Simulation summary

InAlO3 (P63/mmc) | DFT (PBEsol) | hole effective mass (harmonic mean over directions): 1.448 m0